First-principles data

TiV₂MoO₁₀ in P4, tetragonal, neutral vacancy on the O sublattice (v_{O}) (next to 1 Mo), 28-atom host supercell / GGA-PBEsol (remark: doubtful: the moment doesn't fit the electron count, so bands are partly filled on this k-mesh) / net spin magnetic moment per cell 1.679 μ_B / max. atomic spin moment m_s 0.487 μ_B
Ni₇GaAs₂ in I4/mmm, tetragonal / r2SCAN+rVV10 / D(E) averaged from about 0.2 eV below to about 0.2 eV above E_F 0.436 states/eV per atom
Ge₂Si₂C in Cm, monoclinic / r²SCAN / lattice parameter a 12.07 Å / length of lattice vector b 3.620 Å / lattice parameter c 8.837 Å / calculated density 4.215 g/cm3 / mean NN distance 2.071 Å / conventional unit cell angle β 119.4 deg
Au₃Ag₃Al₂(101̄0) slab in P6̄2m, hexagonal, film 6.3 angstroms in thickness / GGA-PBEsol / D(E) averaged from about 0.2 eV below to about 0.2 eV above E_F 0.339 states/eV per atom
VMo(110) slab in Fd3̄m, cubic, film 4.3 angstroms in thickness / r²SCAN / work function φ 4.60 eV
Au5Zn4Al in P4/mmm, (110) surface, 4.5 Å film / HISS (remark: doubtful: it includes the strain energy of another functional's geometry) / E_surf 0.80 J/m²
RuAl₃(001) slab in P4₂/mnm, tetragonal, film 9.8 angstroms in thickness / TM / E_surf 2.32 J/m²
Pt4B in R-3m / HSE / calculated band gap 0.00 eV
Cs3MgH5 in I4/mcm, Sb substituting for Mg, 1 in 4 / GGA-PBEsol / energy of substitution 2.35 eV
MgLaAu₄Zn₂(101̄0) slab in R3̄m, rhombohedral, film 6.4 angstroms in thickness / vdW-DF-cx (remark: doubtful: it includes the strain energy of another functional's geometry) / E_surf 1.21 J/m²
ZrSnSe₄ in P2/c, monoclinic, atomically thin sheet, 2-layer / HSE06+D3 / electron affinity χ 5.43 eV
NaLi2MoF6 in R-3, O substituting for F, 1 in 24 / DD-r2SCANH / calculated max. energy gap near E_F 5.680 eV / calculated HOMO-LUMO gap 5.680 eV / net spin magnetic moment per cell 11 μ_B / max. atomic spin moment m_s 2.047 μ_B
Mg₂Pt₉Sn in P4/mmm, tetragonal, neutral vacancy on the Pt sublattice (V_{Pt}) (site 3 of 4), 24-atom host supercell / r²SCAN / mean outward relaxation of the nearest neighbours around the defect -0.018 Å / maximum atomic displacement in the host lattice 0.092 Å
ZrVTe₄, neutral vacancy on the Zr sublattice (v_{Zr}) in a sheet, 36-atom host supercell / r²SCAN / D(E) averaged from about 0.4 eV below to about 0.4 eV above E_F 0.464 states/eV per atom / spin polarization P close to the Fermi level 52.09 % / net spin magnetic moment per cell 8.387 μ_B / max. atomic spin moment m_s 1.807 μ_B
ZrTiSe₄, atomically thin sheet / HSEsol / electron affinity χ 5.31 eV
V₅CoPt₄ in P4/mmm, tetragonal / GGA-PBEsol (remark: without LO-TO splitting) / highest phonon wavenumber at q = 0 (without LO–TO splitting) 313 cm^-1